Crystal  Space group  Functional  Result
Al<sub>2</sub>Zn<sub>4</sub>Sr<sub>3</sub>  C2/m  r2SCAN  free-carrier plasma energy without interband screening 3.39 eV; minimum principal-axis bare plasma energy ħω_p,min 2.55 eV; lowest plasmon energy 10.98 eV; Q<sub>LSP</sub> (−ε′/ε″) at 633 nm 0.57; α<sub>s</sub> (opaque sample) 37 %; T<sub>vis</sub> of a 10 nm film 29 %
LiPd2Sn2  P-3m1  r2SCAN  free-carrier plasma energy without interband screening 5.67 eV; minimum principal-axis bare plasma energy ħω_p,min 5.34 eV; lowest plasmon energy 13.06 eV; α<sub>s</sub> (opaque sample) 43 %; T<sub>vis</sub> of a 10 nm film 21 %; hyperbolic spectral bandwidth Δ(ħω) 0.00 eV
Ga<sub>3</sub>Sc<sub>5</sub>  P6<sub>3</sub>/mcm  r2SCAN  free-carrier plasma energy without interband screening 1.82 eV; lowest plasmon energy 14.04 eV; Q<sub>LSP</sub> (−ε′/ε″) at 633 nm 0.36; α<sub>s</sub> (opaque sample) 46 %; T<sub>vis</sub> of a 10 nm film 37 %; hyperbolic spectral bandwidth Δ(ħω) 0.00 eV
BiSn<sub>2</sub>Sr<sub>2</sub>  Cmmm  r²SCAN+rVV10  free-carrier plasma energy without interband screening 3.57 eV; minimum principal-axis bare plasma energy ħω_p,min 2.53 eV; lowest plasmon energy 10.95 eV; α<sub>s</sub> (opaque sample) 53 %; T<sub>vis</sub> of a 10 nm film 23 %; hyperbolic spectral bandwidth Δ(ħω) 0.14 eV
YPd2Ge2  P4/nmm  r2SCAN  free-carrier plasma energy without interband screening 5.10 eV; minimum principal-axis bare plasma energy ħω_p,min 4.09 eV; lowest plasmon energy 15.03 eV; Q<sub>LSP</sub> (−ε′/ε″) at 633 nm 0.68; α<sub>s</sub> (opaque sample) 38 %; T<sub>vis</sub> of a 10 nm film 41 %
AlCuEr  P-62m  r2SCAN  free-carrier plasma energy without interband screening 4.07 eV; minimum principal-axis bare plasma energy ħω_p,min 3.71 eV; lowest plasmon energy 14.62 eV; Q<sub>LSP</sub> (−ε′/ε″) at 633 nm 0.08; α<sub>s</sub> (opaque sample) 42 %; T<sub>vis</sub> of a 10 nm film 24 %
BiAuMg<sub>4</sub>  Pmc2<sub>1</sub>  r2SCAN  free-carrier plasma energy without interband screening 3.73 eV; minimum principal-axis bare plasma energy ħω_p,min 2.74 eV; lowest plasmon energy 12.11 eV; Q<sub>LSP</sub> (−ε′/ε″) at 633 nm 0.01; α<sub>s</sub> (opaque sample) 38 %; T<sub>vis</sub> of a 10 nm film 15 %
In6SnBi4  P-6m2  r²SCAN+rVV10  free-carrier plasma energy without interband screening 4.50 eV; minimum principal-axis bare plasma energy ħω_p,min 3.67 eV; lowest plasmon energy 11.57 eV; Q<sub>LSP</sub> (−ε′/ε″) at 633 nm 0.85; α<sub>s</sub> (opaque sample) 20 %; T<sub>vis</sub> of a 10 nm film 13 %